DFT results

Sc4Ag2AuAl (space group R-3m) was studied in HSEsol+SOC, where its electronic density of states near the Fermi level (within about 0.2 eV) equals 0.520 states/eV per atom.

Sr2RuCoO6 (space group C2/m) was studied in PBEsol, where its electronic density of states near the Fermi level (within about 0.2 eV) equals 1.012 states/eV per atom.